Relaxed structures from a DFT study of Ni at the coincidence interface of Ir(111) with Ta-terminated WC-type TaN(0001)

They can include metastable forms and reference structures, such as a clean host or a free molecule. Learned potentials proposed many of the starting structures, and made any amorphous part.

A periodic cell (Ir95N39NiTa52), relaxed in r2SCAN with the first 42 atoms held:
187
Lattice="10.8748 0 0 -5.4374 9.4178 0 -5.4374 3.1393 24.319" pbc="T T T"
N 0.795 2.905 20.418
N 3.692 3.577 20.423
N -1.303 5.081 20.423
N 1.629 5.771 20.401
N -6.347 6.482 20.418
N -0.437 7.926 20.418
N 2.497 8.655 20.423
N -4.267 4.31 20.462
N -3.405 7.219 20.454
N -5.475 9.406 20.454
N -2.546 10.105 20.454
N 0.405 10.814 20.462
N -7.564 11.607 20.462
Ta 5.283 3.018 21.908
Ta -2.583 3.983 21.908
Ta 0.355 4.648 21.879
Ta 3.238 5.229 21.879
Ta -4.751 5.972 21.906
Ta -1.693 6.804 21.905
Ta 1.294 7.435 21.879
Ta -6.691 8.131 21.905
Ta -3.809 8.91 21.89
Ta -0.793 9.563 21.906
Ta -8.689 10.312 21.908
Ta -5.882 11.196 21.906
Ta -3.043 11.796 21.905
Ir 1.629 5.771 24.042
Ir 0.355 3.316 24.122
Ir 3.125 3.526 24.098
Ir -1.063 5.597 24.098
Ir -6.483 5.896 24.122
Ir -5.123 8.137 24.125
Ir 0.139 8.101 24.122
Ir -8.05 8.189 24.098
Ir -2.482 8.158 24.125
Ir -3.821 10.435 24.125
Ir -3.694 5.772 24.177
Ir -6.584 10.38 24.177
Ir -1.148 10.579 24.177
Ir -2.432 3.304 24.312
Ir -5.079 3.487 24.312
Ir -9.352 10.521 24.312
Ir 3.03 1.805 2.132
Ir 5.734 1.823 2.1
Ir 0.287 1.896 2.138
Ir 8.433 1.878 2.096
Ir -1.12 4.215 2.11
Ir 1.656 4.195 2.095
Ir 4.35 4.166 2.102
Ir 7.038 4.188 2.098
Ir -2.503 6.542 2.131
Ir 0.258 6.54 2.097
Ir 5.656 6.541 2.138
Ir 2.981 6.574 2.089
Ir -1.051 8.868 2.139
Ir 1.659 8.925 2.102
Ir 4.365 8.962 2.131
Ir -3.806 8.909 2.202
Ir 4.368 1.048 4.336
Ir -1.083 1.079 4.331
Ir 7.079 1.055 4.317
Ir -2.451 3.425 4.321
Ir 0.277 3.437 4.321
Ir 2.99 3.413 4.334
Ir 5.698 3.402 4.318
Ir -3.827 5.761 4.332
Ir -1.083 5.773 4.324
Ir 1.632 5.767 4.307
Ir 4.329 5.758 4.323
Ir 0.289 8.112 4.333
Ir 2.992 8.118 4.325
Ir 1.635 1.072 4.36
Ir -5.176 8.119 4.358
Ir -2.437 8.117 4.36
Ir -1.091 2.626 6.531
Ir 7.068 2.628 6.517
Ir -2.421 4.989 6.528
Ir 5.715 4.977 6.535
Ir -5.171 9.684 6.55
Ir 0.273 9.703 6.546
Ir 2.98 9.668 6.529
Ir 1.622 2.644 6.556
Ir 4.345 2.638 6.552
Ir 0.282 4.985 6.565
Ir 2.986 4.984 6.564
Ir -3.795 7.334 6.551
Ir -1.066 7.343 6.556
Ir 1.628 7.327 6.563
Ir 4.345 7.316 6.554
Ir -2.44 9.707 6.557
Ir 2.957 1.849 8.749
Ir 8.416 1.792 8.691
Ni 5.662 1.889 8.665
Ir 4.361 4.235 8.748
Ir 7.114 4.21 8.697
Ir -2.419 6.569 8.75
Ir 1.599 8.886 8.745
Ir 4.352 8.871 8.749
Ir 0.251 1.804 8.767
Ir -1.062 4.161 8.752
Ir 1.647 4.191 8.793
Ir 0.262 6.542 8.794
Ir 5.755 6.549 8.773
Ir 2.991 6.557 8.795
Ir -3.803 8.908 8.757
Ir -1.104 8.95 8.769
Ir 5.763 3.441 10.824
Ir 1.496 10.517 10.815
Ir -2.433 3.31 10.877
Ir -3.701 5.729 11.017
Ir 0.188 8.106 11.047
Ir -6.612 10.389 11.007
Ir -1.099 10.594 10.982
Ir 0.34 3.354 11.058
Ir 3.094 3.522 11.087
Ir -1.046 5.63 11.085
Ir 4.365 5.867 11.073
Ir -5.127 8.097 11.056
Ir -2.446 8.162 11.066
Ir 2.845 8.153 11.089
Ir -3.854 10.456 11.065
Ir 1.629 5.768 11.182
Ta 2.175 10.316 13.244
Ta -0.454 1.772 13.284
Ta 2.399 2.378 13.29
Ta 5.292 3.032 13.266
Ta -2.578 3.98 13.282
Ta 0.345 4.649 13.324
Ta 3.238 5.225 13.324
Ta -4.739 5.988 13.289
Ta -1.702 6.806 13.292
Ta 1.287 7.446 13.322
Ta 4.182 8.143 13.289
Ta -3.813 8.917 13.284
Ta -0.816 9.583 13.279
N -2.128 2.183 14.724
N -4.265 4.322 14.73
N -3.408 7.223 14.735
N -5.478 9.411 14.734
N -2.55 10.108 14.734
N 0.39 10.819 14.723
N 0.793 2.904 14.776
N 3.695 3.58 14.77
N -1.306 5.082 14.775
N 1.626 5.775 14.795
N 4.526 6.488 14.777
N -0.442 7.934 14.773
N 2.491 8.667 14.763
Ta 2.054 10.368 16.146
Ta 2.466 2.386 16.163
Ta 5.39 3.106 16.151
Ta -2.566 3.848 16.155
Ta 0.368 4.572 16.176
Ta 3.297 5.285 16.175
Ta -4.66 6.011 16.161
Ta -1.726 6.742 16.164
Ta 1.215 7.467 16.174
Ta -6.735 8.195 16.162
Ta -3.812 8.913 16.154
Ta -0.873 9.63 16.157
Ta -5.901 11.098 16.159
N 0.791 2.874 17.596
N 3.723 3.584 17.596
N -4.237 4.318 17.595
N -1.316 5.053 17.597
N 1.627 5.774 17.597
N -6.32 6.499 17.597
N -3.4 7.221 17.595
N -0.465 7.947 17.596
N 2.474 8.683 17.594
N -5.481 9.403 17.594
N -2.55 10.113 17.595
N 0.381 10.839 17.592
N -7.576 11.577 17.593
Ta 5.391 3.103 19.034
Ta -2.565 3.847 19.035
Ta 0.368 4.571 19.021
Ta 3.298 5.282 19.021
Ta -4.658 6.009 19.032
Ta -1.726 6.74 19.029
Ta 1.217 7.464 19.02
Ta -6.732 8.193 19.029
Ta -3.81 8.911 19.032
Ta -0.872 9.628 19.03
Ta -8.818 10.365 19.033
Ta -5.899 11.098 19.031
Ta -2.971 11.801 19.029

A periodic cell (Ir95N39NiTa52, net moment 0.7 μB), relaxed in r2SCAN with the first 42 atoms held:
187
Lattice="10.8748 0 0 -5.4374 9.4178 0 -5.4374 3.1393 24.319" pbc="T T T"
N 0.795 2.905 20.418
N 3.692 3.577 20.423
N -1.303 5.081 20.423
N 1.629 5.771 20.401
N -6.347 6.482 20.418
N -0.437 7.926 20.418
N 2.497 8.655 20.423
N -4.267 4.31 20.462
N -3.405 7.219 20.454
N -5.475 9.406 20.454
N -2.546 10.105 20.454
N 0.405 10.814 20.462
N -7.564 11.607 20.462
Ta 5.283 3.018 21.908
Ta -2.583 3.983 21.908
Ta 0.355 4.648 21.879
Ta 3.238 5.229 21.879
Ta -4.751 5.972 21.906
Ta -1.693 6.804 21.905
Ta 1.294 7.435 21.879
Ta -6.691 8.131 21.905
Ta -3.809 8.91 21.89
Ta -0.793 9.563 21.906
Ta -8.689 10.312 21.908
Ta -5.882 11.196 21.906
Ta -3.043 11.796 21.905
Ir 1.629 5.771 24.042
Ir 0.355 3.316 24.122
Ir 3.125 3.526 24.098
Ir -1.063 5.597 24.098
Ir -6.483 5.896 24.122
Ir -5.123 8.137 24.125
Ir 0.139 8.101 24.122
Ir -8.05 8.189 24.098
Ir -2.482 8.158 24.125
Ir -3.821 10.435 24.125
Ir -3.694 5.772 24.177
Ir -6.584 10.38 24.177
Ir -1.148 10.579 24.177
Ir -2.432 3.304 24.312
Ir -5.079 3.487 24.312
Ir -9.352 10.521 24.312
Ir 3.024 1.804 2.133
Ir 5.731 1.823 2.095
Ir 0.282 1.897 2.138
Ir 8.428 1.876 2.096
Ir -1.117 4.213 2.111
Ir 1.648 4.198 2.089
Ir 4.345 4.166 2.101
Ir 7.032 4.187 2.105
Ir -2.505 6.546 2.14
Ir 0.256 6.536 2.09
Ir 5.65 6.542 2.138
Ir 2.976 6.573 2.09
Ir -1.055 8.867 2.136
Ir 1.655 8.925 2.102
Ir 4.361 8.962 2.131
Ir -3.811 8.909 2.202
Ir 4.356 1.045 4.33
Ir -1.089 1.077 4.334
Ir 7.072 1.053 4.316
Ir -2.456 3.424 4.316
Ir 0.27 3.434 4.33
Ir 2.978 3.411 4.326
Ir 5.688 3.403 4.319
Ir -3.833 5.759 4.329
Ir -1.089 5.77 4.325
Ir 1.625 5.766 4.311
Ir 4.32 5.758 4.323
Ir 0.283 8.107 4.323
Ir 2.985 8.117 4.326
Ir 1.628 1.072 4.36
Ir -5.184 8.118 4.359
Ir -2.444 8.114 4.36
Ir -1.095 2.622 6.536
Ir 4.319 2.64 6.534
Ir 7.057 2.627 6.511
Ir -2.429 4.989 6.531
Ir 5.707 4.981 6.528
Ir -3.8 7.335 6.547
Ir 0.25 9.697 6.535
Ir 2.974 9.665 6.529
Ir 1.62 2.634 6.57
Ir 0.273 4.978 6.568
Ir 2.973 4.981 6.567
Ir -1.079 7.341 6.554
Ir 1.618 7.325 6.567
Ir 4.335 7.316 6.555
Ir -5.174 9.688 6.555
Ir -2.457 9.704 6.551
Ir 8.4 1.79 8.704
Ni 2.939 1.865 8.727
Ir 5.652 1.878 8.697
Ir 4.354 4.235 8.745
Ir 7.104 4.209 8.697
Ir -2.433 6.574 8.745
Ir 0.239 1.798 8.766
Ir -1.065 4.158 8.754
Ir 1.642 4.181 8.799
Ir 0.251 6.54 8.796
Ir 2.976 6.56 8.796
Ir 5.744 6.557 8.765
Ir -3.817 8.913 8.75
Ir 1.572 8.9 8.755
Ir 4.342 8.875 8.75
Ir -1.133 8.959 8.767
Ir -2.437 3.312 10.877
Ir 5.751 3.483 10.864
Ir 1.492 10.488 10.895
Ir -3.703 5.733 11.004
Ir -2.461 8.175 11.045
Ir -6.636 10.383 11.016
Ir -3.855 10.452 11.049
Ir -1.189 10.605 10.975
Ir 0.335 3.346 11.053
Ir 3.075 3.533 11.083
Ir -1.052 5.62 11.086
Ir 4.359 5.862 11.057
Ir -5.142 8.099 11.058
Ir 0.162 8.081 11.071
Ir 2.831 8.144 11.076
Ir 1.617 5.77 11.183
Ta -0.436 1.769 13.283
Ta 2.411 2.368 13.286
Ta 5.304 3.023 13.281
Ta -2.574 3.983 13.283
Ta 0.349 4.649 13.322
Ta 3.242 5.219 13.319
Ta -4.739 5.982 13.286
Ta -1.692 6.816 13.286
Ta 1.302 7.446 13.323
Ta 4.187 8.138 13.288
Ta -3.81 8.921 13.278
Ta -0.771 9.588 13.26
Ta 2.188 10.326 13.289
N -2.114 2.19 14.736
N -4.258 4.322 14.735
N -3.401 7.226 14.73
N -5.47 9.409 14.731
N -2.541 10.107 14.728
N 0.41 10.817 14.737
N 0.802 2.903 14.775
N 3.701 3.576 14.769
N -1.299 5.085 14.772
N 1.632 5.773 14.793
N 4.533 6.485 14.775
N -0.435 7.937 14.769
N 2.5 8.662 14.774
Ta 2.473 2.384 16.161
Ta 5.397 3.106 16.157
Ta -2.558 3.851 16.158
Ta 0.374 4.572 16.174
Ta 3.302 5.284 16.174
Ta -4.654 6.012 16.16
Ta -1.721 6.743 16.16
Ta 1.221 7.466 16.174
Ta -6.728 8.194 16.163
Ta -3.804 8.913 16.151
Ta -0.867 9.63 16.154
Ta 2.063 10.367 16.16
Ta -5.893 11.099 16.16
N 0.796 2.874 17.596
N 3.727 3.584 17.596
N -4.233 4.32 17.596
N -1.311 5.054 17.596
N 1.631 5.773 17.597
N -6.316 6.498 17.596
N -3.396 7.221 17.594
N -0.462 7.947 17.595
N 2.479 8.681 17.597
N -5.475 9.402 17.594
N -2.546 10.112 17.593
N 0.385 10.839 17.596
N -7.57 11.579 17.597
Ta 5.393 3.103 19.036
Ta -2.562 3.848 19.036
Ta 0.371 4.571 19.02
Ta 3.3 5.282 19.02
Ta -4.656 6.009 19.031
Ta -1.724 6.74 19.028
Ta 1.219 7.463 19.02
Ta -6.729 8.193 19.029
Ta -3.807 8.911 19.031
Ta -0.87 9.628 19.03
Ta -8.815 10.365 19.036
Ta -5.896 11.098 19.031
Ta -2.969 11.801 19.028

A periodic cell (Ir95N39NiTa52), relaxed in r2SCAN with the first 42 atoms held:
187
Lattice="10.8748 0 0 -5.4374 9.4178 0 -5.4374 3.1393 24.319" pbc="T T T"
N 0.795 2.905 20.418
N 3.692 3.577 20.423
N -1.303 5.081 20.423
N 1.629 5.771 20.401
N -6.347 6.482 20.418
N -0.437 7.926 20.418
N 2.497 8.655 20.423
N -4.267 4.31 20.462
N -3.405 7.219 20.454
N -5.475 9.406 20.454
N -2.546 10.105 20.454
N 0.405 10.814 20.462
N -7.564 11.607 20.462
Ta 5.283 3.018 21.908
Ta -2.583 3.983 21.908
Ta 0.355 4.648 21.879
Ta 3.238 5.229 21.879
Ta -4.751 5.972 21.906
Ta -1.693 6.804 21.905
Ta 1.294 7.435 21.879
Ta -6.691 8.131 21.905
Ta -3.809 8.91 21.89
Ta -0.793 9.563 21.906
Ta -8.689 10.312 21.908
Ta -5.882 11.196 21.906
Ta -3.043 11.796 21.905
Ir 1.629 5.771 24.042
Ir 0.355 3.316 24.122
Ir 3.125 3.526 24.098
Ir -1.063 5.597 24.098
Ir -6.483 5.896 24.122
Ir -5.123 8.137 24.125
Ir 0.139 8.101 24.122
Ir -8.05 8.189 24.098
Ir -2.482 8.158 24.125
Ir -3.821 10.435 24.125
Ir -3.694 5.772 24.177
Ir -6.584 10.38 24.177
Ir -1.148 10.579 24.177
Ir -2.432 3.304 24.312
Ir -5.079 3.487 24.312
Ir -9.352 10.521 24.312
Ir 3.042 1.803 2.132
Ir 5.749 1.821 2.097
Ir 0.303 1.896 2.141
Ir 8.448 1.875 2.098
Ir -1.1 4.213 2.108
Ir 1.668 4.196 2.089
Ir 4.363 4.162 2.105
Ir 7.054 4.184 2.099
Ir -2.489 6.538 2.134
Ir 0.271 6.533 2.094
Ir 5.67 6.536 2.141
Ir 2.993 6.568 2.093
Ir -1.039 8.867 2.137
Ir 1.672 8.923 2.101
Ir 4.379 8.958 2.133
Ir -3.794 8.906 2.203
Ir 4.388 1.041 4.331
Ir 7.103 1.049 4.317
Ir -1.059 1.074 4.329
Ir -2.425 3.423 4.316
Ir 0.299 3.431 4.331
Ir 3.012 3.408 4.333
Ir 5.723 3.4 4.317
Ir -3.804 5.756 4.335
Ir -1.063 5.768 4.33
Ir 1.653 5.765 4.321
Ir 4.351 5.752 4.326
Ir 0.311 8.104 4.322
Ir 3.015 8.113 4.324
Ir 1.658 1.068 4.358
Ir -5.154 8.113 4.359
Ir -2.416 8.111 4.359
Ir -1.056 2.619 6.534
Ir 4.371 2.636 6.544
Ir 7.103 2.622 6.513
Ir -2.39 4.985 6.537
Ir 5.748 4.973 6.541
Ir 0.3 9.692 6.534
Ir 3.016 9.661 6.526
Ir 1.652 2.637 6.56
Ir 0.315 4.981 6.571
Ir 3.02 4.978 6.571
Ir -3.766 7.328 6.553
Ir -1.038 7.338 6.559
Ir 1.659 7.321 6.566
Ir 4.374 7.308 6.556
Ir -5.142 9.679 6.551
Ir -2.417 9.698 6.554
Ir 8.465 1.788 8.698
Ir 5.741 1.859 8.726
Ir -3.709 4.19 8.72
Ir 1.624 8.896 8.746
Ir 4.381 8.866 8.747
Ir 0.296 1.798 8.775
Ir 3.014 1.847 8.762
Ir -1.019 4.159 8.758
Ir 1.686 4.187 8.8
Ir 4.415 4.221 8.774
Ir -5.085 6.543 8.771
Ir 0.298 6.543 8.805
Ir -2.387 6.565 8.754
Ir 3.025 6.552 8.797
Ir -3.769 8.898 8.754
Ir -1.066 8.943 8.778
Ni 1.621 10.477 10.779
Ir -2.36 3.279 10.902
Ir 5.845 3.457 10.909
Ir -3.641 5.727 11.028
Ir 0.246 8.114 11.044
Ir 2.898 8.145 11.047
Ir -6.568 10.373 10.984
Ir -1.026 10.584 11.024
Ir 0.401 3.341 11.082
Ir 3.142 3.508 11.107
Ir -1.001 5.63 11.081
Ir 4.41 5.835 11.059
Ir -5.096 8.088 11.067
Ir -2.396 8.163 11.063
Ir -3.792 10.452 11.055
Ir 1.666 5.76 11.184
Ta 2.095 10.359 13.191
Ta -0.502 1.79 13.281
Ta 2.355 2.381 13.297
Ta 5.237 3.034 13.293
Ta -2.626 3.969 13.287
Ta 0.331 4.657 13.326
Ta 3.231 5.232 13.328
Ta -4.762 5.988 13.285
Ta -1.726 6.794 13.292
Ta 1.288 7.452 13.315
Ta 4.157 8.173 13.284
Ta -3.831 8.916 13.284
Ta -0.855 9.561 13.298
N -2.165 2.185 14.713
N -4.298 4.324 14.738
N -3.428 7.225 14.732
N 2.472 8.683 14.743
N -5.502 9.422 14.729
N -2.578 10.112 14.742
N 0.352 10.822 14.728
N 0.766 2.908 14.777
N 3.661 3.586 14.783
N -1.333 5.078 14.773
N 1.609 5.778 14.794
N 4.509 6.498 14.771
N -0.462 7.927 14.776
Ta 2.033 10.371 16.131
Ta 2.443 2.389 16.168
Ta 5.367 3.109 16.16
Ta -2.588 3.85 16.157
Ta 0.348 4.575 16.176
Ta 3.278 5.291 16.177
Ta -4.679 6.016 16.16
Ta -1.744 6.741 16.164
Ta 1.199 7.47 16.17
Ta -6.753 8.203 16.156
Ta -3.831 8.917 16.154
Ta -0.893 9.63 16.163
Ta -5.922 11.102 16.156
N 0.776 2.876 17.597
N 3.708 3.587 17.599
N -4.251 4.321 17.597
N -1.329 5.054 17.597
N 1.614 5.777 17.597
N -6.332 6.503 17.595
N -3.413 7.223 17.595
N -0.477 7.947 17.596
N 2.46 8.688 17.588
N -5.494 9.406 17.593
N -2.564 10.114 17.596
N 0.37 10.839 17.592
N -7.592 11.577 17.589
Ta 5.384 3.104 19.036
Ta -2.572 3.848 19.035
Ta 0.361 4.572 19.021
Ta 3.291 5.284 19.021
Ta -4.665 6.011 19.032
Ta -1.733 6.741 19.029
Ta 1.211 7.465 19.019
Ta -6.739 8.195 19.026
Ta -3.817 8.912 19.032
Ta -0.878 9.628 19.032
Ta 2.05 10.366 19.03
Ta -5.907 11.099 19.03
Ta -2.978 11.802 19.031

A periodic cell (Ir95N39NiTa52, net moment 0.4 μB), relaxed in r2SCAN with the first 42 atoms held:
187
Lattice="10.8748 0 0 -5.4374 9.4178 0 -5.4374 3.1393 24.319" pbc="T T T"
N 0.795 2.905 20.418
N 3.692 3.577 20.423
N -1.303 5.081 20.423
N 1.629 5.771 20.401
N -6.347 6.482 20.418
N -0.437 7.926 20.418
N 2.497 8.655 20.423
N -4.267 4.31 20.462
N -3.405 7.219 20.454
N -5.475 9.406 20.454
N -2.546 10.105 20.454
N 0.405 10.814 20.462
N -7.564 11.607 20.462
Ta 5.283 3.018 21.908
Ta -2.583 3.983 21.908
Ta 0.355 4.648 21.879
Ta 3.238 5.229 21.879
Ta -4.751 5.972 21.906
Ta -1.693 6.804 21.905
Ta 1.294 7.435 21.879
Ta -6.691 8.131 21.905
Ta -3.809 8.91 21.89
Ta -0.793 9.563 21.906
Ta -8.689 10.312 21.908
Ta -5.882 11.196 21.906
Ta -3.043 11.796 21.905
Ir 1.629 5.771 24.042
Ir 0.355 3.316 24.122
Ir 3.125 3.526 24.098
Ir -1.063 5.597 24.098
Ir -6.483 5.896 24.122
Ir -5.123 8.137 24.125
Ir 0.139 8.101 24.122
Ir -8.05 8.189 24.098
Ir -2.482 8.158 24.125
Ir -3.821 10.435 24.125
Ir -3.694 5.772 24.177
Ir -6.584 10.38 24.177
Ir -1.148 10.579 24.177
Ir -2.432 3.304 24.312
Ir -5.079 3.487 24.312
Ir -9.352 10.521 24.312
Ir 3.035 1.797 2.138
Ir 5.739 1.818 2.095
Ir 0.288 1.89 2.147
Ir 8.437 1.874 2.096
Ir -1.113 4.212 2.104
Ir 1.655 4.198 2.094
Ir 4.354 4.161 2.1
Ir 7.043 4.183 2.097
Ir -2.498 6.536 2.132
Ir 0.261 6.531 2.091
Ir 5.66 6.536 2.138
Ir 2.985 6.568 2.089
Ir -1.048 8.863 2.137
Ir 1.663 8.92 2.102
Ir 4.37 8.957 2.132
Ir -3.803 8.903 2.202
Ir 4.374 1.037 4.335
Ir 7.088 1.043 4.313
Ir -1.077 1.07 4.335
Ir -2.442 3.419 4.315
Ir 0.284 3.433 4.322
Ir 2.992 3.408 4.32
Ir 5.707 3.397 4.314
Ir -3.818 5.754 4.333
Ir -1.077 5.767 4.327
Ir 1.638 5.765 4.322
Ir 4.335 5.751 4.323
Ir 0.299 8.103 4.325
Ir 2.997 8.11 4.325
Ir 1.642 1.064 4.359
Ir -5.169 8.108 4.359
Ir -2.429 8.107 4.36
Ir -1.079 2.612 6.531
Ir 4.341 2.631 6.527
Ir 7.081 2.612 6.51
Ir -2.409 4.982 6.534
Ir 5.727 4.972 6.533
Ir -5.163 9.678 6.547
Ir 0.287 9.684 6.543
Ir 2.997 9.659 6.524
Ir 1.627 2.635 6.556
Ir 0.292 4.978 6.571
Ir 2.993 4.979 6.565
Ir -3.783 7.326 6.55
Ir -1.047 7.336 6.563
Ir 1.642 7.33 6.579
Ir 4.348 7.309 6.556
Ir -2.435 9.694 6.551
Ir 2.978 1.844 8.748
Ir 8.422 1.765 8.691
Ir 5.684 1.872 8.692
Ir 7.134 4.189 8.707
Ir -3.796 8.892 8.75
Ni 1.598 8.857 8.704
Ir 4.361 8.851 8.738
Ir 0.263 1.787 8.769
Ir -1.051 4.147 8.759
Ir 1.654 4.185 8.794
Ir 4.38 4.221 8.755
Ir 0.275 6.536 8.804
Ir 3.009 6.543 8.79
Ir 5.767 6.536 8.77
Ir -2.407 6.561 8.754
Ir -1.087 8.931 8.77
Ir 1.551 10.393 10.793
Ir -2.402 3.266 10.903
Ir 5.796 3.448 10.883
Ir -3.679 5.711 11.014
Ir 2.849 8.122 11.021
Ir -6.608 10.348 10.994
Ir -1.092 10.566 10.997
Ir 0.362 3.335 11.071
Ir 3.097 3.502 11.085
Ir -1.041 5.597 11.097
Ir 4.391 5.82 11.057
Ir -5.119 8.073 11.065
Ir -2.44 8.147 11.053
Ir 0.181 8.067 11.088
Ir -3.834 10.44 11.054
Ir 1.635 5.756 11.182
Ta -0.478 1.785 13.277
Ta 2.376 2.376 13.291
Ta 5.265 3.042 13.286
Ta -2.595 3.991 13.286
Ta 0.34 4.653 13.326
Ta 3.237 5.23 13.325
Ta -4.75 5.994 13.284
Ta -1.696 6.816 13.287
Ta 1.296 7.451 13.322
Ta 4.156 8.154 13.265
Ta -3.824 8.916 13.282
Ta -0.818 9.589 13.293
Ta 2.146 10.363 13.253
N -2.136 2.199 14.732
N -4.277 4.329 14.735
N -3.414 7.23 14.73
N -5.488 9.415 14.723
N -2.561 10.111 14.736
N 0.38 10.828 14.735
N 0.782 2.907 14.775
N 3.678 3.586 14.778
N -1.314 5.087 14.775
N 1.62 5.779 14.795
N 4.519 6.496 14.769
N -0.445 7.935 14.775
N 2.484 8.681 14.761
Ta 2.048 10.374 16.149
Ta 2.457 2.389 16.165
Ta 5.381 3.112 16.159
Ta -2.573 3.856 16.159
Ta 0.361 4.576 16.176
Ta 3.29 5.29 16.175
Ta -4.667 6.018 16.159
Ta -1.732 6.747 16.163
Ta 1.211 7.472 16.174
Ta -6.741 8.202 16.155
Ta -3.818 8.917 16.152
Ta -0.88 9.634 16.162
Ta -5.908 11.103 16.157
N 0.785 2.876 17.596
N 3.717 3.588 17.598
N -4.242 4.323 17.597
N -1.32 5.057 17.598
N 1.623 5.777 17.598
N -6.324 6.504 17.594
N -3.405 7.224 17.594
N -0.469 7.949 17.596
N 2.471 8.687 17.593
N -5.486 9.406 17.592
N -2.556 10.115 17.596
N 0.377 10.842 17.596
N -7.58 11.581 17.594
Ta 5.388 3.105 19.036
Ta -2.567 3.849 19.036
Ta 0.366 4.573 19.021
Ta 3.295 5.284 19.02
Ta -4.661 6.011 19.031
Ta -1.728 6.742 19.029
Ta 1.216 7.465 19.02
Ta -6.734 8.195 19.027
Ta -3.812 8.913 19.031
Ta -0.874 9.629 19.032
Ta -8.82 10.367 19.034
Ta -5.902 11.099 19.03
Ta -2.974 11.803 19.029
